DFT results

GeSb2S4, freestanding sheet, +0.5% equibiaxial in-plane strain by LDA (remark: doubtful) -> work function 6.2 eV
SnGeBi4Se8, freestanding sheet, +2.4% equibiaxial in-plane strain by rVV10 (remark: doubtful: the k-mesh, or the interpolation on it, may be too coarse) -> work function 5.8 eV
Zr2Sn2SSe7, freestanding sheet, in-plane uniaxial ε = +1.2%, ⊥ shortest lattice translation by WC -> work function 5.9 eV
TiTe2, sheet, +1.2% biaxial strain in its plane by PBE -> work function 4.9 eV
Mo2Se2TeS, freestanding sheet by r2SCAN -> work function 5.2 eV
HfVS4, sheet by PBEsol -> work function 5.9 eV
La2TeI2, freestanding sheet by LDA -> work function 4.0 eV
CoNiO4, freestanding sheet by PBEsol -> work function 7.6 eV
LaI2, freestanding sheet, +0.8% equibiaxial in-plane strain by PW91 -> work function 4.0 eV
HfTaSe2Te2, freestanding sheet by PBEsol (remark: doubtful) -> work function 4.7 eV
CuSe, freestanding sheet, lattice parameters set to FeSe values by HSE06 (remark: doubtful: this k-mesh is coarse for a metal) -> work function 6.0 eV
TaWTe4, freestanding sheet, +2% equibiaxial in-plane strain by MS2 -> work function 5.1 eV